Computed values

formula & space group & system & method & result \\
\hline
BaAu5 & P6/mmm & - & WC & DOS near EF (about ±0.4 eV) 0.400 states/eV per atom; highest Gamma-point phonon wavenumber of the calculated cell 171.7 cm-1 \\
δ-tungsten carbide & - & - & HSE06 & DOS near EF (about ±0.4 eV) 0.099 states/eV per atom \\
YAgZn & P-6m2, no. 187 & - & r²SCAN & DOS near EF (about ±0.4 eV) 0.679 states/eV per atom; Drude ħω_p (rms average over x, y and z) 5.354 eV; ab-plane unscreened plasma frequency 5.414 eV; ħω_p,c 5.233 eV; (ρλ)_avg over directions 10.26 10⁻¹⁶ Ω m²; basal-plane resistivity scaling figure of merit (ρ0λ) 10.76 10⁻¹⁶ Ω m² \\
Mg3Y6Al2In & Immm, no. 71 & strained +4.5% in shear between [010] and [001] & r²SCAN+SOC & DOS near EF (about ±0.4 eV) 0.581 states/eV per atom \\
TaPO & P21/c, no. 14 & - & PBEsol & DOS near EF (about ±0.4 eV) 0.375 states/eV per atom \\
ScIr3B2 & P6/mmm & - & r²SCAN & DOS near EF (about ±0.4 eV) 0.394 states/eV per atom \\
Sn3Hg2PbS6 & P-31m & - & PBEsol & DOS near EF (about ±0.4 eV) 0.263 states/eV per atom; Hill-averaged shear modulus GH 17.31 GPa; Hill Young's modulus EH 46.06 GPa; highest Gamma-point phonon wavenumber of the calculated cell 282.1 cm-1; Poisson's ratio (Voigt–Reuss–Hill average) 0.330; polycrystalline P-wave velocity 3.148 km/s \\
In5GaTe4 & C2/m, no. 12 & - & LDA & DOS near EF (about ±0.4 eV) 0.325 states/eV per atom; ΔH_mix relative to In3Te2 (R-3m) and Ga3Te2 (R-3m) 4.111 meV per atom \\
WPt5 & P2/m, no. 10 & - & HSE06 & DOS near EF (about ±0.4 eV) 0.604 states/eV per atom \\
La4Pt4MgCd & C2/m, no. 12 & - & r²SCAN+SOC & DOS near EF (about ±0.4 eV) 0.647 states/eV per atom \\
Hf3Ag2AuZn6 & Immm, no. 71 & - & PBEsol & DOS near EF (about ±0.4 eV) 0.416 states/eV per atom; Hill-averaged shear modulus GH 37.73 GPa; Hill Young's modulus EH 103.0 GPa; highest Gamma-point phonon wavenumber of the calculated cell 205.1 cm-1; ΔH_mix relative to HfAgZn2 (Fm-3m) and HfAuZn2 (Fm-3m) -0.893 meV per atom; Poisson's ratio (Voigt–Reuss–Hill average) 0.366 \\
TiTe2 & Pbcn & - & r²SCAN & DOS near EF (about ±0.4 eV) 0.572 states/eV per atom; highest Gamma-point phonon wavenumber of the calculated cell 276.7 cm-1 \\